When an ordered monolayer of the phosphonic acid C8H19O3P (R-PO(OH)2 → RPO3* + H2, R = octyl) on (111) face of bare iridium (4.49 molecules per nm², 2 per cell) is calculated with optB88-vdW on rev-vdW-DF2 geometries (remark: not checked against measurements; a thicker slab probably binds a little more strongly), the monolayer formation energy per molecule from the uncoated substrate and the vapor (negative values favorable) is -1.83 eV.
When Nb-doped Cu Σ5 (310)[001] symmetric tilt grain boundary (fcc) (one solute atom per 0.81 nm²) is calculated with r2SCAN (remark: not checked against measurements), the solute segregation energy at the fracture surface, lowest-energy site of both surfaces, relative to a substitutional site in bulk Cu (negative means attraction to the surface) is -0.38 eV.
When molybdenum at the coincidence-lattice interface of iridium (111) with the tantalum-terminated (0001) face of WC-type TaN (one solute atom per 1.02 nm², matched at 16:13 surface cells, rotated by 13.9°, TaN strained by 2.7% and 2.7%) is calculated with RPBE (remark: the same calculation in r2SCAN missed its lab check; an idealized interface, with no sites tried inside the TaN; the conductor would break within itself first), the Rice-Wang change in work of separation per solute atom, solute on the Ir fracture surface (negative if embrittling) is -0.35 eV.
We ran r2SCAN on Nb at the Σ13 (31-40)[0001] symmetric tilt grain boundary in hcp Ru (substituting for Ru 2.5 Å from the boundary plane, one solute atom per 0.83 nm²) (remark: this method missed its lab check) and found that its impurity segregation energy with respect to the substitutional position in bulk Ru (negative = attractive) is -0.56 eV.